First-principles data

MgVO3 in P-1, no spin; DFT-r2SCAN; density 4.16 g/cm³; cohesive energy 5.74 eV/atom